With Boltzmann equation in PET-MAD, on a structure that the potential relaxed and DFT didn't, we obtain for Y2Al2C3 [R-3m] (temperature: 300) (remark: without scattering by electrons) a κ_lat along the b axis at 300 K from the phonon Boltzmann equation with a machine-learned potential of 22.56 W m⁻¹ K⁻¹ and a κL along c at 300 K (MLIP-BTE) of 11.98 W m⁻¹ K⁻¹.